First-principles data

According to r²SCAN, an O atom (bonded to 3 In and 1 Ga; 3.77 Å from the defect) at interstitial H (charge +1; as a hydroxyl; nearest metals Ga at 2.5 Å, In at 2.6 Å, In at 2.6 Å, Zn at 2.8 Å and In at 2.9 Å) in amorphous In-Ga-Zn oxide (In:Ga:Zn = 2:1:1) (remark: not checked against measurements; a learned potential made the glass; without the cell's charged background, about 0.2 eV higher per unit of positive charge; with the core hole its sign may differ) has an initial-state O 1s core-level shift (CLS) from the mean O binding energy in the defect-free film of -0.02 eV and a ΔEB(O 1s, initial state) with respect to the same site in the defect-free cell of -0.07 eV.
According to r²SCAN, an O atom (bonded to 2 In and 1 Ga; 2.22 Å from the defect) at interstitial H (charge +1; as a hydroxyl; nearest metals In at 2.5 Å, Zn at 2.6 Å, In at 2.6 Å, Zn at 2.7 Å and Ga at 2.9 Å) in amorphous InGaZnO4 of low density (5.53 g/cm³) (remark: not checked against measurements; a learned potential made the glass; includes a lasting rearrangement of the glass; without the cell's charged background, about 0.2 eV higher per unit of positive charge; with the core hole its sign may differ) has an initial-state O 1s core-level shift (CLS) from the mean O binding energy in the defect-free film of -0.15 eV and a ΔEB(O 1s, initial state) with respect to the same site in the defect-free cell of -0.17 eV.
At the r²SCAN level, an O atom (bonded to 1 In and 2 Zn; 2.88 Å from the defect) at interstitial H (charge -1; as H on metal; nearest metals Zn at 1.7 Å, In at 2.0 Å, Zn at 2.5 Å, Ga at 3.1 Å and Zn at 3.1 Å) in amorphous indium gallium zinc oxide with an atomic ratio of In:Ga:Zn = 1:1:2 (remark: not checked against measurements; a learned potential made the glass; usually not the lowest form at this charge; without the cell's charged background, about 0.2 eV higher per unit of positive charge; with the core hole its sign may differ) shows an initial-state O 1s core-level shift (CLS) from the mean O binding energy in the defect-free film of -0.41 eV and a ΔEB(O 1s, initial state) with respect to the same site in the defect-free cell of -0.30 eV.
At the r²SCAN level, an O atom (bonded to 3 Ga; 3.13 Å from the defect) at interstitial H (charge -1; as H on metal; nearest metals Zn at 1.8 Å, In at 1.9 Å, Zn at 2.8 Å, Ga at 3.0 Å and Zn at 3.2 Å) in amorphous In-Ga-Zn oxide (In:Ga:Zn = 1:2:1) (remark: not checked against measurements; a learned potential made the glass; usually not the lowest form at this charge; includes a lasting rearrangement of the glass; without the cell's charged background, about 0.2 eV higher per unit of positive charge; with the core hole its sign may differ) shows an initial-state O 1s core-level shift (CLS) from the mean O binding energy in the defect-free film of 0.28 eV and a ΔEB(O 1s, initial state) with respect to the same site in the defect-free cell of -0.05 eV.